{"compound": "Hf₀.₅Zr₀.₅O₂, tetragonal, S.G. P42/nmc, cation sites 3.12% Ge and 3.12% Ti", "system": "0 GPa, Hf₁₅Zr₁₅GeTiO₆₄ quasirandom supercell, single configuration", "method": "DFT-PBEsol", "remark": "not checked against measurements; the cell is held, and may deform if free", "mean electronic dielectric constant": 5.38}
{"compound": "Cu", "space_group": "Fm3̄m", "system": "substitutional Cl-Cl pair on Cu sites, supercell of 108 sites, pair distance 3.19 Å, ideal sites 3.57 Å apart, 4 shared host neighbours", "method": "DFT (r2SCAN)", "largest of the 2 distinct Cl off-site displacements [Å]": 0.32}
{"compound": "dissociation of adsorbed CH₃CH₂CH₂ into CH₃CHCH₂* and H* on Si-terminated C54 TiSi₂(111)", "method": "harmonic transition-state theory on RPBE//rev-vdW-DF2", "log10 k_f(200 °C) in s⁻¹": 0.4, "log10 k_f(300 °C) in s⁻¹": 2.6, "log10 k_f(400 °C) in s⁻¹": 4.2, "log10 of the reverse rate constant in s⁻¹ at 300 °C, per site at unit coverages": 8.7}
{"compound": "CH₃CC(a) → CH₂CC(a) + H(a) on the Mo(321) facet", "method": "rev-vdW-DF2", "remark": "this method missed its lab check", "activation barrier relative to the adsorbed reactant [eV]": 0.47}
{"compound": "gaseous TiF3(NH3)", "system": "name: amminetrifluorotitanium", "method": "binary-encounter-Bethe (BEB) theory on Hartree-Fock orbitals with an ωB97M-V threshold", "remark": "not checked against measurements; Hartree-Fock's electronic state may differ from DFT's", "electron-impact TICS at 50 eV [Å²]": 6.78, "electron-impact TICS at 70 eV [Å²]": 8.00, "electron-impact TICS at 100 eV [Å²]": 8.56, "electron-impact TICS at 200 eV [Å²]": 7.81, "electron-impact TICS at 500 eV [Å²]": 5.14, "electron-impact TICS at 1000 eV [Å²]": 3.27}
{"compound": "Al", "space_group": "Fm3̄m", "system": "gold on an aluminum site at a coherent twin boundary (CTB) on (111), bulk site taken as the zero of energy", "method": "RPBE on rescaled r2SCAN geometries (VASP)", "remark": "not checked against measurements", "relative energy of the site with local hexagonal stacking at a distance of 0.0 Å from the middle of the fault [eV]": -0.019, "site energy at 2.3 Å from the fault center (cubic stacking) [eV]": 0.050}
{"compound": "InGaZnO₄ with an amorphous structure", "system": "In atom (neighbours O at 1.99, 2.02, 2.07 and 2.23 Å; nearest metal Zn at 2.97 Å; 2.47 Å from the defect) at an O vacancy (charge +2; the missing O was bonded to 1 In, 1 Ga and 1 Zn; nearest metals Ga at 2.1 Å, Zn at 2.1 Å, In at 2.5 Å, Ga at 3.0 Å and Zn at 3.4 Å)", "method": "HSE06 ΔSCF on r2SCAN geometries", "remark": "not checked against measurements; a learned potential made the glass; without the cell's charged background, about 0.2 eV higher per unit of positive charge", "XPS chemical shift ΔE_b of the In 3d level relative to its mean in the defect-free film [eV]": 0.32}
{"compound": "As_N substitutional defect at the 180° DW on (213̄0) in wz-AlN", "system": "IDB* model, kink interval 2½ cells, step mechanism: kink motion, charge: 0, wall area per defect: 82 Å²", "method": "r2SCAN on r2SCAN+rVV10 geometries", "remark": "not checked against measurements; a deeper place may be missing", "E_bind (defect–wall, positive when attractive) [eV]": 0.068}
{"compound": "amorphous-phase HfAl₂O₅", "system": "reaction Al-O + NH3 → Al-NH2 + H-O of one molecule with one Al-O bond, at one 1.8 Å bond picked for a low transition state, with the attacked Al bonded to 4 O, and the leaving O to 3 Al at angles of 120° and 131° to the bond, before the molecule comes", "method": "r2SCAN+rVV10", "remark": "a learned potential made the glass", "attacked-Al Bader charge [e]": 2.50, "partial charge (Bader) on the leaving O [e]": -1.67}
{"compound": "gas-phase abstraction from AlF₃ by atomic hydrogen to form AlF₂ and HF", "method": "r2SCAN-D4//ωB97X-D3(BJ)", "ΔH_r(T = 298 K) [kJ/mol]": 77.2}
{"compound": "Al(CH3)2Cl adsorbed on Rh(111)", "method": "detailed balance with unit sticking on RPBE//rev-vdW-DF2", "remark": "the same calculation in rev-vdW-DF2 missed its lab check on binding energies; some starts fell apart, so it may be short-lived", "log₁₀ of the desorption rate coefficient in s⁻¹ at 200 °C": 11.6, "log₁₀ of the desorption rate coefficient in s⁻¹ at 300 °C": 12.6, "log₁₀ of the desorption rate coefficient in s⁻¹ at 400 °C": 13.4}
{"compound": "clean TiN(100)", "system": "reaction Ru(tmm)(CO)3 → Ru(tmm)(CO)2* + CO* (Ru(tmm)(CO)3 = tricarbonyl(trimethylenemethane)ruthenium) at a full inhibitor layer of 1,2,4-triazole (bound by triazole → C2H2N3* + ½ H2; 5.6 per nm²), less one molecule per cell,, A = 1.78 nm² per cell", "method": "r2SCAN+rVV10", "remark": "not checked against measurements; a higher saddle may lie on the way; an unconfirmed saddle; its electronic state is in doubt", "E_TS − E(separated reactants) [eV]": 1.01, "activation barrier from the adsorbed state [eV]": 1.98, "change in transition-state energy on inhibition, inhibited minus uninhibited, most favourable site on each surface [eV]": 1.78}
{"compound": "gaseous SnH2(CF3)⁻", "system": "anion of: dihydrido(trifluoromethyl)tin", "method": "ωB97M-V//ωB97X-D3(BJ)", "multiplicity of the most stable spin state": 1}
{"compound": "N-loss channel forming CBr⁻ in DEA to gaseous BrCN", "system": "parent molecule: cyanogen bromide", "method": "B2GP-PLYP-D3(BJ)//ωB97X-D3(BJ)", "remark": "not checked against measurements", "thermochemical threshold at 0 K [eV]": 6.60}
{"compound": "the reaction SiHCl3* → SiCl3* + H* on Si-terminated HfSi(210) (axes b < c < a)", "method": "rev-vdW-DF2", "remark": "this method missed its lab check; it probably has a faster way to split", "activation barrier relative to the adsorbed reactant [eV]": 0.01, "transition-state energy relative to the gas-phase reactant [eV]": -1.71}
{"compound": "indium nitride InN", "system": "Ru at the In position", "method": "hybrid DFT (HSE06)", "remark": "an unsure finite-size correction; less sure for a partly filled d or f shell; this method missed its lab check", "(+3/+2) defect level above the top of the valence band [eV]": 0.30, "(+3/+2) defect level below the bottom of the conduction band [eV]": 0.37}
{"compound": "anatase cell of 8 TiO₂ units in which aluminum replaces 2 of the titanium atoms and 1 oxygen atom is missing", "system": "lowest arrangement found, (101) film at +2% biaxial strain, space group P-1", "method": "r2SCAN+rVV10", "remark": "not checked against measurements; for one orientation of the dopants", "average bond length at the Al sites [Å]": 1.823, "shortest Al–X bond (X = any bonded atom) [Å]": 1.776, "effective CN of Al atoms": 4.7, "maximum displacement d_max of Al from its ideal site [Å]": 0.31, "average bond length at the Ti sites [Å]": 1.935, "shortest Ti–X bond (X = any bonded atom) [Å]": 1.787}
{"compound": "gallium nitride GaN", "system": "vacant Ga site, total magnetization (μB): 1 for q = -2, 0 for q = -3", "method": "hybrid DFT (HSE06)", "remark": "such barriers missed their lab check, and real ones can be far lower", "classical barrier to electron trapping by the defect in charge state -2, from configuration-coordinate curves [eV]": 0.05, "E_b (Marcus), electron capture, q = -2 [eV]": 0.07, "Marcus barrier for valence-band hole capture by the -3 charge state [eV]": 1.08}
{"compound": "P6_3mc ZnO with a substitutional Sn_Zn concentration of 8.8×10²⁰ cm⁻³ (2.08% of Zn sites)", "system": "periodic dopants in the neutral charge state, lattice vectors of the r2SCAN-relaxed undoped host, spin-orbit effects omitted", "method": "DFT (r2SCAN)", "remark": "not checked against measurements", "calculated average in-gap impurity band energy relative to the VBM [eV]": 1.54, "calculated energy of the in-gap impurity band bottom with respect to the valence band edge [eV]": 0.91, "calculated E_max(in-gap impurity band) − E_v [eV]": 1.70, "electron occupancy of the impurity band in the bandgap [%]": 100, "fraction of the in-gap impurity band localized on Sn [%]": 20, "combined contribution of the sites adjacent to the Sn dopant to the in-gap defect band [%]": 37}
{"compound": "W (110), bare", "system": "reaction Mo(cht)(CO)3 → C10H7MoO3* + H* (by C-H scission; Mo(cht)(CO)3 = tricarbonyl(cycloheptatriene)molybdenum) at a full inhibitor layer of (dimethylamino)trimethylsilane (bound by SiMe3(NMe2) → SiC5H14N* + ½ H2; 2.0 per nm²), 1.48 nm² periodic slab, gas held at 10 Pa", "method": "transition-state theory on rev-vdW-DF2//r2SCAN+rVV10", "remark": "not checked against measurements; the inhibitors move aside, over an unknown barrier; with estimated vibrations", "E_a(from adsorbed state, 250 °C) in the Arrhenius rate law [eV]": 1.23, "log10 of the forward rate constant from the adsorbed state (s⁻¹) at 250 °C": -2.5, "common logarithm of the rate coefficient for the reverse process (per second) at 250 °C": 4.1, "log10 of the reaction probability per surface collision at 250 °C": -16.3}
{"compound": "isolated slab with 5 metal-atom layers built from bulk P21/c ZrO₂ in the (111) orientation", "system": "after replacement of 2 O with 2 NH per 49 Å² on each of the two surfaces", "method": "r2SCAN+rVV10", "remark": "not checked against measurements", "mean cation q_Bader (cation layer 1 from the surface, two-face average) [e]": 2.59, "mean cation q_Bader (cation layer 2 from the surface, two-face average) [e]": 2.66, "mean cation q_Bader (cation layer 3 from the surface, two-face average) [e]": 2.67}
{"compound": "m-HfO₂", "system": "Ir interstitial, total spin moment of 1 μB in the 0 charge state and 0 μB in the -1 charge state, with a metastable structure in the -1 charge state", "method": "HISS", "remark": "one charge is never the lowest (negative U); such values missed their lab check", "vertical photoluminescence energy for electron capture at charge 0 [eV]": 0.30, "E_abs for electron photoemission to the conduction band from q = -1 (vertical) [eV]": 3.18}
{"compound": "thermal ALD of CoSi on Co/Si-terminated CoSi(100) from Co(acac)2, then SiH2Cl2", "system": "doses: 10 Pa for 2 s then 100 Pa for 10 s, with 5 s purges, acac: acetylacetonate", "method": "a mean-field microkinetic model on rev-vdW-DF2 (worse than guessing on published processes)", "remark": "this model missed its lab check; growth from the precursor alone may be false; the model has no sink for the precursor's carbon, so any that stays limits growth; some by-products' volatility is assumed; no growth of CoSi, with solid SiO2 favoured; that may be false, as this functional puts deposition too far uphill", "net GPC (Co, 200 °C) [atoms/nm²]": 0.00, "net GPC (Si, 200 °C) [atoms/nm²]": 0.00}
{"compound": "BN", "space_group": "F4̄3m", "system": "F interstitial, N_defect = 1e20 cm^-3, charge state +1, free-carrier scattering omitted", "method": "PBEsol (partly with r2SCAN force constants) + T-matrix and Boltzmann transport", "remark": "the same calculation in r2SCAN missed its lab check on dopants that give free carriers; the defect's scattering is probably a little low; from a small supercell, whose images affect the defect strongly", "200 K lattice thermal conductivity [W m⁻¹ K⁻¹]": 815, "400 K lattice thermal conductivity [W m⁻¹ K⁻¹]": 380, "600 K lattice thermal conductivity [W m⁻¹ K⁻¹]": 298}